## orthorhombic La3PdAg3 (space group #44)
DFT (r2SCAN) results
elastic stiffness constant C44: 6.7 GPa
elastic stiffness constant C55: 5.9 GPa
elastic stiffness constant C66: 23.2 GPa

## orthorhombic NbRuB (space group #51)
DFT (r2SCAN) results
elastic stiffness constant C44: 205 GPa
elastic stiffness constant C55: 172 GPa
elastic stiffness constant C66: 192 GPa

## tetragonal LaSn2Ge (space group #123)
DFT (r2SCAN) results
elastic stiffness constant C11: 97.8 GPa
elastic stiffness constant C12: 49.4 GPa
elastic stiffness constant C13: 46.7 GPa
elastic stiffness constant C33: 88.0 GPa
elastic stiffness constant C44: 36.0 GPa
elastic stiffness constant C66: 45.9 GPa

## tetracalcium phosphate (TTCP)
DFT (r2SCAN) results
elastic stiffness constant C11: 169 GPa
elastic stiffness constant C12: 53.6 GPa
elastic stiffness constant C13: 56.3 GPa
elastic stiffness constant C22: 141 GPa
elastic stiffness constant C23: 42.4 GPa
elastic stiffness constant C33: 155 GPa

## monoclinic Zr2Pd3Cu2 (space group #12)
DFT (r2SCAN) results
elastic stiffness constant C46: 1.6 GPa

## monoclinic La8CuZn2 (space group #12)
DFT (r2SCAN) results
elastic stiffness constant C11: 49.9 GPa
elastic stiffness constant C12: 28.5 GPa
elastic stiffness constant C13: 27.6 GPa
elastic stiffness constant C22: 50.3 GPa
elastic stiffness constant C23: 25.3 GPa
elastic stiffness constant C33: 53.1 GPa

## WRh2Zn (space group P4/mmm)
DFT (r2SCAN) results
elastic stiffness constant C11: 446 GPa
elastic stiffness constant C12: 126 GPa
elastic stiffness constant C13: 183 GPa
elastic stiffness constant C33: 308 GPa
elastic stiffness constant C44: 151 GPa
elastic stiffness constant C66: 92.5 GPa

## Sr2MgF6 (space group P21/c)
DFT (r2SCAN) results
elastic stiffness constant C46: 2.8 GPa

## monoclinic Sr3Cu2In3 (space group #12)
DFT (r2SCAN) results
elastic stiffness constant C46: -1.8 GPa

## HfZrMoRh (space group P4mm)
DFT (r2SCAN) results
elastic stiffness constant C11: 231 GPa
elastic stiffness constant C12: 180 GPa
elastic stiffness constant C13: 115 GPa
elastic stiffness constant C33: 286 GPa
elastic stiffness constant C44: 57.8 GPa
elastic stiffness constant C66: 62.2 GPa

## monoclinic Sc6Si2SeS3 (space group #12)
DFT (r2SCAN) results
elastic stiffness constant C46: -10.5 GPa

## BaAs2Te2Se6 (space group P-1)
r²SCAN+rVV10 results
elastic stiffness constant C45: -4.2 GPa
elastic stiffness constant C46: 3.9 GPa
elastic stiffness constant C56: 0.6 GPa

## rhombohedral MnRh4Ga3 (space group #166)
DFT (r2SCAN) results
elastic stiffness constant C11: 334 GPa
elastic stiffness constant C12: 147 GPa
elastic stiffness constant C13: 134 GPa
elastic stiffness constant C33: 350 GPa
elastic stiffness constant C44: 89.1 GPa
elastic stiffness constant C14: -8.0 GPa

## V2W5 (space group C2/m)
DFT (r2SCAN) results
elastic stiffness constant C46: -0.8 GPa

## La3ScSn12 (space group P4/mmm)
DFT (r2SCAN) results
elastic stiffness constant C11: 78.9 GPa
elastic stiffness constant C12: 51.1 GPa
elastic stiffness constant C13: 50.8 GPa
elastic stiffness constant C33: 80.1 GPa
elastic stiffness constant C44: 32.0 GPa
elastic stiffness constant C66: 31.9 GPa

## monoclinic C20H28MnNa2O26 (space group #12)
r²SCAN+U+rVV10 results
elastic stiffness constant C11: 18.9 GPa
elastic stiffness constant C12: 6.9 GPa
elastic stiffness constant C13: 12.2 GPa
elastic stiffness constant C22: 86.5 GPa
elastic stiffness constant C23: 16.1 GPa
elastic stiffness constant C33: 40.7 GPa

## K2FeO4 (space group Pnma)
r²SCAN+U results
elastic stiffness constant C11: 61.3 GPa
elastic stiffness constant C12: 23.2 GPa
elastic stiffness constant C13: 21.1 GPa
elastic stiffness constant C22: 49.0 GPa
elastic stiffness constant C23: 17.1 GPa
elastic stiffness constant C33: 53.1 GPa

## orthorhombic TiV2Ru (space group #71)
DFT (r2SCAN) results
elastic stiffness constant C44: 118 GPa
elastic stiffness constant C55: 83.4 GPa
elastic stiffness constant C66: 85.8 GPa

## orthorhombic SrRh2O4 (space group #59)
DFT (r2SCAN) results
elastic stiffness constant C44: 43.0 GPa
elastic stiffness constant C55: 72.2 GPa
elastic stiffness constant C66: 24.3 GPa

## monoclinic FeIr5 (space group #10)
DFT (r2SCAN) results
elastic stiffness constant C11: 637 GPa
elastic stiffness constant C12: 199 GPa
elastic stiffness constant C13: 167 GPa
elastic stiffness constant C22: 641 GPa
elastic stiffness constant C23: 166 GPa
elastic stiffness constant C33: 639 GPa

## monoclinic BaGaBi2 (space group #15)
r²SCAN+rVV10 results
elastic stiffness constant C46: 3.8 GPa

## monoclinic SrCuSi2 (space group #11)
DFT (r2SCAN) results
elastic stiffness constant C46: 2.3 GPa

## orthorhombic BaTeF6 (space group #43)
DFT (r2SCAN) results
elastic stiffness constant C44: 17.9 GPa
elastic stiffness constant C55: 20.5 GPa
elastic stiffness constant C66: 11.2 GPa

## hexagonal MgHf2Zn6 (space group #191)
DFT (r2SCAN) results
elastic stiffness constant C11: 200 GPa
elastic stiffness constant C12: 55.3 GPa
elastic stiffness constant C13: 63.7 GPa
elastic stiffness constant C33: 154 GPa
elastic stiffness constant C44: 67.9 GPa

## triclinic Au8ZnGa2 (space group #2)
DFT (r2SCAN) results
elastic stiffness constant C11: 170 GPa
elastic stiffness constant C12: 121 GPa
elastic stiffness constant C13: 114 GPa
elastic stiffness constant C22: 125 GPa
elastic stiffness constant C23: 112 GPa
elastic stiffness constant C33: 171 GPa

## monoclinic PdV2Se4S2 (space group #12)
r²SCAN+rVV10 results
elastic stiffness constant C11: 48.1 GPa
elastic stiffness constant C12: 11.9 GPa
elastic stiffness constant C13: 24.3 GPa
elastic stiffness constant C22: 139 GPa
elastic stiffness constant C23: 32.6 GPa
elastic stiffness constant C33: 149 GPa

## monoclinic ZrTi2Pd4As4 (space group #6)
DFT (r2SCAN) results
elastic stiffness constant C46: -0.3 GPa

## tetragonal Hf4CoZn3 (space group #123)
DFT (r2SCAN) results
elastic stiffness constant C11: 173 GPa
elastic stiffness constant C12: 109 GPa
elastic stiffness constant C13: 111 GPa
elastic stiffness constant C33: 160 GPa
elastic stiffness constant C44: 82.3 GPa
elastic stiffness constant C66: 79.8 GPa

## tetragonal Mn3Pd12Bi (space group #123)
DFT (r2SCAN) results
elastic stiffness constant C11: 204 GPa
elastic stiffness constant C12: 134 GPa
elastic stiffness constant C13: 136 GPa
elastic stiffness constant C33: 197 GPa
elastic stiffness constant C44: 73.1 GPa
elastic stiffness constant C66: 70.9 GPa

## TiN (space group R3m)
DFT (r2SCAN) results
elastic stiffness constant C11: 567 GPa
elastic stiffness constant C12: 137 GPa
elastic stiffness constant C13: 135 GPa
elastic stiffness constant C33: 656 GPa
elastic stiffness constant C44: 160 GPa
elastic stiffness constant C14: -8.0 GPa

## orthorhombic La2Pd5Zn4 (space group #69)
DFT (r2SCAN) results
elastic stiffness constant C11: 174 GPa
elastic stiffness constant C12: 69.4 GPa
elastic stiffness constant C13: 87.2 GPa
elastic stiffness constant C22: 143 GPa
elastic stiffness constant C23: 71.3 GPa
elastic stiffness constant C33: 172 GPa

## triclinic Fe3Al2Si3 (space group #2)
DFT (r2SCAN) results
elastic stiffness constant C44: 133 GPa
elastic stiffness constant C55: 138 GPa
elastic stiffness constant C66: 143 GPa
elastic stiffness constant C14: -4.5 GPa
elastic stiffness constant C15: 4.9 GPa
elastic stiffness constant C16: 7.1 GPa